r2SCAN-D4//ωB97X-D3(BJ) predicts that the gas-phase dissociative electron attachment e⁻ + Me2NNH2 → (CH3)2NNH⁻ + H (parent molecule: 1,1-dimethylhydrazine) (remark: not checked against measurements) has a 0 K thermochemical limit for the reaction of 3.33 eV. ωB97M-V//ωB97X-D3(BJ) predicts that the gas-phase dissociative electron attachment e⁻ + GeH2(vinyl) → GeH(vinyl)⁻ + H (remark: not checked against measurements) has a 0 K thermochemical limit for the reaction of 1.32 eV. B2GP-PLYP-D3(BJ)//ωB97X-D3(BJ) predicts that the gas-phase DI channel e⁻ + CHBr3 → 2e⁻ + CBr3⁺ + H (remark: this method's mean absolute error is over its lab check's limit) has a 0 K thermochemical limit for the reaction of 11.62 eV. r2SCAN-D4//ωB97X-D3(BJ) gives the loss of H⁻ on electron attachment to an isolated CF3CF=CHF molecule to leave neutral CF3CFCF (parent molecule: (Z)-1,2,3,3,3-pentafluoropropene) (remark: not checked against measurements) a 0 K thermochemical limit for the reaction of 4.04 eV. r2SCAN-D4//ωB97X-D3(BJ) gives the gas-phase dissociative electron attachment e⁻ + ZrCl3(OiPr) → ZrCl3 + OiPr⁻ (remark: not checked against measurements) a 0 K thermochemical limit for the reaction of 3.28 eV. PBE0-D3(BJ)//ωB97X-D3(BJ) predicts that the gas-phase dissociative ionization e⁻ + SiH(OMe) → Si(OMe)⁺ + H + 2 e⁻ (remark: not checked against measurements) has a 0 K thermochemical limit for the reaction of 9.37 eV. CCSD(T)//ωB97X-D3(BJ) gives the gas-phase DEA pathway from Mo(NH2)4 to the fragment anion NH2⁻ and its neutral counterpart Mo(NH2)3 (remark: not checked against measurements) a 0 K thermochemical limit for the reaction of 2.28 eV. PBE0-D3(BJ)//ωB97X-D3(BJ) gives the electron-induced dipolar dissociation of gaseous CrO2Cl into O⁻ and CrOCl⁺ (remark: not checked against measurements; a ground state's spin is unsure) a 0 K thermochemical limit for the reaction of 12.12 eV. PBE0-D3(BJ)//ωB97X-D3(BJ) predicts that the gas-phase dissociative ionization e⁻ + tBuCOOH → (CH3)3CCO2⁺ (as loosely held pieces) + H + 2 e⁻ (parent molecule: pivalic acid) has a 0 K thermochemical limit for the reaction of 10.17 eV. r2SCAN-D4//ωB97X-D3(BJ) predicts that the gas-phase ion-pair formation e⁻ + AlCl2Br → AlClBr⁺ + Cl⁻ + e⁻ (remark: not checked against measurements) has a 0 K thermochemical limit for the reaction of 9.07 eV. B2GP-PLYP-D3(BJ)//ωB97X-D3(BJ) gives the gas-phase ion-pair formation e⁻ + AlH3(NCMe) → AlH2(NCMe)⁺ + H⁻ + e⁻ (NCMe: acetonitrile) (remark: not checked against measurements) a 0 K thermochemical limit for the reaction of 8.21 eV. PBE0-D3(BJ)//ωB97X-D3(BJ) predicts that the gas-phase dissociative ionization e⁻ + GeOBr2 → GeBr2 + O⁺ + 2 e⁻ (remark: not checked against measurements) has a 0 K thermochemical limit for the reaction of 17.09 eV.